Calculated properties

crystal & space group & case & theory & remark & lowest value of q among the stable charge states [e] \\
\hline
AlInP$_{2}$ & P-4m2 & interstitial Mg & DD-RSH-CAM & a further charge may be stable; a lower state may be missing; the guest may have taken a host atom's site; this method missed its lab check & 0.00 \\
α-Al$_{2}$O$_{3}$ & - & interstitial P & DD-RSH-CAM & a lower state may be missing; the guest may have taken a host atom's site; this method missed its lab check & -3 \\
ZrHfO$_{4}$ & P-1 & interstitial Ti, an ordered alloy & DD-RSH-CAM & a lower state may be missing; the carriers may be the host's own; a charge may not be stable; this method missed its lab check & -2 \\
zircon-type ZrSiO$_{4}$ & - & B-on-Si substitution & hybrid DFT (HSE06) & a further charge may be stable; not checked against measurements & -1 \\
rhombohedral NbLiO$_{3}$ & R3c & interstitial Cl & hybrid DFT (HSE06) & a lower state may be missing; a further charge may be stable; this method missed its lab check & -1 \\
GaAl3P4 & P-43m & Li on Ga's site, an ordered alloy & DD-RSH-CAM & - & -2 \\
HfSiO4 & I41/amd & Au on Hf's site & DD-RSH-CAM & a further charge may be stable & -3 \\
Ga3AlP4 & P-43m & Re on Ga's site, an ordered alloy & DD-RSH-CAM & - & -1 \\
Al$_{3}$YN$_{4}$ & Cm & Ag-on-Al substitution, an ordered alloy, on the 2a site with 4 N neighbours at a mean 1.96 Å & hybrid DFT (HSE06) & - & -2 \\
Al$_{3}$InP$_{4}$ & P-43m & H-on-P substitution, an ordered alloy & DD-RSH-CAM & a charge may not be stable & -2 \\
rhombohedral YOF & R-3m & Bi on Y's site & DD-RSH-CAM & a further charge may be stable & 0.00 \\
2H-MoSe$_{2}$ & - & Ir-on-Mo substitution & DD-RSH-CAM & a charge may not be stable; a lower state may be missing; a further charge may be stable & -1 \\
Ge4Se3S & P-1 & Mo on Ge's site, an ordered alloy, on the 2i site with 1 S + 2 Se neighbours at a mean 2.53 Å & hybrid DFT (HSE06) & a charge may not be stable & -2 \\
γ-InSe & R3m & interstitial C & DD-RSH-CAM & a lower state may be missing; this method missed its lab check & -1 \\
Si$_{2}$CN$_{4}$ & Aea2 & Ga-on-C substitution & r2SCAN with HSE06 band edges & a further charge may be stable; the carriers may be the host's own; a charge may not be stable; this method missed its lab check & -3 \\
ferroelectric LiTaO3 & R3c & Co on Ta's site & hybrid DFT (HSE06) & a further charge may be stable; this method missed its lab check & -3 \\